DFT results

Crystal, Symmetry, System, Theory, Remark, Result, experiment
ordered Zr0.5Ti0.5Ni2, Cmmm, -, PBEsol, -, atomic volume 13.0 A^3/atom, -
B1 lead monoselenide, -, -, r2SCAN, -, polycrystalline longitudinal sound velocity 3.358 km s⁻¹; v_t (polycrystal) 1.914 km s⁻¹; Θ_D (elastic) 205.0 K, "longitudinal speed of sound 3200 m/s (300 K, ultrasonic pulse-echo), transverse speed of sound 1750 m/s (300 K, ultrasonic pulse-echo), Debye temperature 144 K"
Rh3Ir, P63/mmc, -, TM, doubtful: it includes the strain energy of another functional's geometry, ΔH_f 0.05 eV per atom, -
Ag2SiTeSe2, Cmc21, -, PBEsol, -, strong-absorption edge at α = 10 × 10⁴ cm⁻¹ 1.667 eV; reflectivity R(λ = 589 nm) 32.35 %; refractive index at a wavelength of 589 nm 3.399; imaginary refractive index (589 nm) 0.864; refractive index at a wavelength of 193 nm 1.893; imaginary refractive index (193 nm) 1.847, -
Fe3AlGe2, P4/mmm, -, PET-OMat-S (machine-learned potential), -, ΔH_f -0.13 eV per atom, -
ordered Zr2Si0.5Ge0.5, P4/nbm, superlattice period 1 + 1, PBEsol, -, ΔH_f -0.83 eV per atom, -
Mn2Ga2Se5, -, "two-dimensional (2D) nanosheet, bilayer, parallel stacking, Se above subsurface Se", r2SCAN+rVV10, doubtful, spin polarization around the Fermi energy 75.35 %, -
Nb2W2C3, C2/m, -, r2SCAN, -, ΔH_f -0.37 eV per atom, -